DFT results

- free-standing (100) slab of polar orthorhombic (Pca21) HfO2 with 6 cation layers, polar axis c, 1×2 cell, bare, doped with 2 Dy for Hf and 1 O vacancy per 51 Å² cell, dopants in the middle layers: LDA on r²SCAN+rVV10 geometries (remark: not checked against measurements; the doped film is only metastable; includes a rearrangement of a face) solution energy per Dy from bixbyite-type (C-type) Dy2O3, precipitating monoclinic HfO2 0.542 eV per Dy, absolute change on doping in the vacuum-level difference between the two faces 0.37 eV